orthorhombic PdPt<sub>3</sub>Ag<sub>4</sub> in C222 / HISS / V/N 16.2 A^3/atom